## near-interfacial V_O in an amorphous Al2O3/SiO2 bilayer, both layers amorphous, 6.1 Å into the amorphous SiO2 from interface 1, total charge +1, reaction: among the atoms of Si-H-Si, a step that breaks Si-H and forms O-H
HISS results
remark: one path at one site in one model; may include a change elsewhere in the stack; not checked against measurements
reaction energy (final less initial state): 2.43 eV

## threefold-coordinated Ga atom with one dangling bond and three N neighbours, near the interface between SiO2 and the polar faces of GaN, 0.7 Å into the GaN from interface 1, the Ga face, (0001), of GaN against SiO2, total charge 0, reaction: among the atoms of Ga-H + H2O, a step that breaks Ga-H and O-H and forms Ga-O, Ga-H and H-H
RPBE results
remark: one path at one site in one model; not checked against measurements
reaction energy (final less initial state): 0.91 eV

## regular Si-N bond near the Si3N4/Si(001) interface, 0.5 Å into the Si from interface 1, total charge 0, reaction: among the atoms of Si-N + HF, a step that breaks F-H and forms Si-F and N-H
RPBE results
remark: one path at one site in one model; not checked against measurements
reaction energy (final less initial state): -0.03 eV

## threefold-coordinated Ga atom with one dangling bond and three N neighbours, near the interface between SiO2 and the polar faces of Al0.25Ga0.75N, 0.6 Å into the Al0.25Ga0.75N from interface 1, the metal face, (0001), of Al0.25Ga0.75N against SiO2, total charge 0, reaction: Ga-H + H′2 → Ga-H′ + HH′
RPBE results
remark: one path at one site in one model; not checked against measurements
reaction energy (final less initial state): 0.00 eV

## O vacancy near the interface of SiO2 on the polar faces of 4H-SiC, 2.6 Å into the amorphous SiO2 from interface 2, the C face, (000-1), of 4H-SiC against SiO2, total charge 0, reaction: Si-Si + H2O → Si-OH + H-Si
r2SCAN results
remark: one path at one site in one model; the reactants have a lower arrangement; not checked against measurements
reaction energy (final less initial state): -2.03 eV

## near-interfacial V_O in an amorphous La2O3/HfO2 bilayer, both layers amorphous, 5.4 Å into the amorphous HfO2 from interface 1, total charge +1, reaction: H in the O vacancy → the vacancy + H on a nearby anion
HSE06 results
remark: one path at one site in one model; not checked against measurements
reaction energy (final less initial state): 2.66 eV

## Ge dangling bond bonded to two O atoms and one Ge atom near the interface between GeO2 and Ge(001) in model 2, 1.1 Å into the amorphous GeO2 from interface 1, total charge 0, reaction: Ge-H + H2O → Ge-OH + H2
HISS results
remark: one path at one site in one model; an end point may not be fully relaxed; the path dips below its end; not checked against measurements
reaction energy (final less initial state): 0.42 eV

## Si DB (back-bond neighbors: 1 Ge, 1 O, 1 Si) near the SiO2/strained Si0.5Ge0.5(001) interface (in-plane lattice constant of Si), 0.7 Å into the Si0.5Ge0.5 from interface 2, total charge 0, reaction: Si-H + H′2 → Si-H′ + HH′
RPBE results
remark: one path at one site in one model; the reactants have a lower arrangement; the products have a lower arrangement; the same calculation in HSE06 missed its lab check
reaction energy (final less initial state): 0.08 eV

## near-interface V_O, SiO2 on Si-strained Si0.75Ge0.25(001), 0.9 Å into the Si0.75Ge0.25 from interface 1, total charge 0, reaction: among the atoms of Si-Si + NH3, a step that breaks N-H and forms Si-H
HSE06 results
remark: one path at one site in one model; not checked against measurements
reaction energy (final less initial state): -0.34 eV

## Ge DB backed by three Ge atoms near the Ge(001)/HfO2 interface, 0.7 Å into the Ge from interface 2, the lower (001) face of Ge against HfO2, total charge 0, reaction: among the atoms of Ge• + HCl, a step that breaks Ge-Ge, Hf-O and O-H and forms Ge-H and Hf-Cl
HSE06 results
remark: one path at one site in one model; an end point may not be fully relaxed; the path dips below its end; the products have a lower arrangement; not checked against measurements
reaction energy (final less initial state): 2.12 eV

## a regular Ga-O bond near the interface of amorphous SiO2 on β-Ga2O3(-201), 0.0 Å into the β-Ga2O3 from interface 1, total charge 0, reaction: Ga-O + NH3 → Ga-NH2 + H-O
HISS results
remark: one path at one site in one model; an end point may not be fully relaxed; the path dips below its start; not checked against measurements
reaction energy (final less initial state): 0.61 eV

## dangling orbital on indium coordinated by two P and one O in the vicinity of the interface that HfO2 forms with the In-terminated (001) surface of InP, 0.9 Å into the InP from interface 2, the lower cation-terminated (001) face of InP against HfO2, total charge +1, reaction: In-H → bare In + H in a nearby bond
HSE06 results
remark: one path at one site in one model; an end point may not be fully relaxed; the path dips below its start; the products have a lower arrangement; not checked against measurements
reaction energy (final less initial state): -0.40 eV